Computed values

Ag4AuF (P4/mmm, No. 123) / r2SCAN meta-GGA / ΔH_f -0.43 eV atom⁻¹
Cs2NaDyCl6 (Fm-3m) / r²SCAN+rVV10 / ΔH_f -2.54 eV atom⁻¹
V3Fe3C (Fd-3m, No. 227) / r2SCAN meta-GGA / ΔH_f -0.21 eV atom⁻¹
C5H16CdCl2O9P2 (P-1) / r²SCAN+rVV10 / ΔH_f -0.88 eV atom⁻¹
C12H14Cl2N2OS (P-1, No. 2) / r²SCAN+rVV10 / ΔH_f -0.17 eV atom⁻¹
VCuSn4 (P4/mcc) / r2SCAN meta-GGA / ΔH_f 0.07 eV atom⁻¹
Rb2LiNpCl6 (Fm-3m, No. 225) / r²SCAN+rVV10 / ΔH_f -2.34 eV atom⁻¹
KMgIrCl6 (P-31c, No. 163) / r²SCAN+rVV10 / ΔH_f -1.59 eV atom⁻¹